- Rh (Fm-3m), decohesion at a (111) layer of antimony atoms substituting for rhodium, Sb areal density 4.0 nm⁻², i.e. 1 per 4 in-plane primitive cells, uncharged cell, interlayer spacing 2.19 Å at the cut: r²SCAN+rVV10 on r²SCAN geometries (remark: not checked against measurements) relaxed work of separation (both faces together) 4.31 J/m²